{"compound": "Li2HfTiRh2Pb2", "space_group": "P-4m2", "method": "PBEsol", "strong-absorption edge at α = 10 × 10⁴ cm⁻¹ [eV]": 1.482, "reflectance R at λ = 589 nm [%]": 57.68, "index of refraction n for 589 nm light": 5.161, "extinction coefficient k at 589 nm": 3.290, "index of refraction n for 193 nm light": 1.153, "extinction coefficient k at 193 nm": 2.183}
{"compound": "YCuMoWO8", "space_group": "P1", "method": "GW (G0W0 from r²SCAN)", "strong-absorption edge at α = 10 × 10⁴ cm⁻¹ [eV]": 2.106, "reflectance R at λ = 589 nm [%]": 26.16, "index of refraction n for 589 nm light": 3.014, "extinction coefficient k at 589 nm": 0.466, "index of refraction n for 193 nm light": 2.189, "extinction coefficient k at 193 nm": 1.465}
{"compound": "SnGe4C2Si", "space_group": "I-4, no. 82", "method": "PBEsol", "strong-absorption edge at α = 10 × 10⁴ cm⁻¹ [eV]": 1.601, "reflectance R at λ = 589 nm [%]": 46.79, "index of refraction n for 589 nm light": 4.888, "extinction coefficient k at 589 nm": 1.440, "index of refraction n for 193 nm light": 1.342, "extinction coefficient k at 193 nm": 2.713}
{"compound": "beta-BeO", "method": "HSE06", "strong-absorption edge at α = 10 × 10⁴ cm⁻¹ [eV]": 9.846, "reflectance R at λ = 589 nm [%]": 5.656, "index of refraction n for 589 nm light": 1.624, "extinction coefficient k at 589 nm": 0.000, "index of refraction n for 193 nm light": 1.718, "extinction coefficient k at 193 nm": 0.000, "lab value": "BeO (P63mc): refractive index 1.724 (at 589 nm)"}